planar-constrained hexagonal h-AlN with 12.5% of the cations replaced by B and 12.5% by Gd, cell and ions relaxed to zero stress, single Al36B6Gd6N48 SQS cell
functional: r2SCAN+rVV10
ECN(Al): 4.2
mean Al bond length: 1.937 Å
ECN(Gd): 4.5
mean Gd bond length: 2.255 Å
ECN(B): 2.7
mean B bond length: 1.483 Å

planar-constrained hexagonal h-AlN with 4.17% of the cations replaced by Ga and 4.17% by La, cell and ions relaxed to zero stress, single Al44Ga2La2N48 SQS cell
functional: r2SCAN+rVV10
ECN(Al): 4.4
mean Al bond length: 1.947 Å
ECN(Ga): 4.5
mean Ga bond length: 2.014 Å
ECN(La): 4.9
mean La bond length: 2.289 Å

planar-constrained hexagonal h-AlN with 16.7% of the cations replaced by Mg and 16.7% by Zr, epitaxial constraint: wurtzite-phase (0001), biaxial strain -3%, single quasirandom configuration, Al32Mg8Zr8N48
functional: r2SCAN+rVV10
ECN(Al): 3.2
mean Al bond length: 1.787 Å
ECN(Mg): 3.4
mean Mg bond length: 1.930 Å
ECN(Zr): 3.9
mean Zr bond length: 2.005 Å

P21/c HfO2 co-doped with 3.12% Al and 3.12% Y on the cation sublattice, charge-compensated by vacancies on 1.56% of O sites, cell and ions relaxed to zero stress, single Hf30AlYO63 SQS cell
functional: r2SCAN+rVV10
ECN(Al): 4.9
mean Al bond length: 1.907 Å
ECN(Hf): 6.6
mean Hf bond length: 2.123 Å
ECN(Y): 6.7
mean Y bond length: 2.250 Å